Computed values

TiRhCu4 [F-43m]
functional: SCAN
density of states within about 0.2 eV of the Fermi level: 0.724 states/eV per atom

W2Ti4C5Si [P3m1], using the W2Mo4C5Si cell parameters
functional: HSE06 hybrid DFT
density of states within about 0.4 eV of the Fermi level: 0.363 states/eV per atom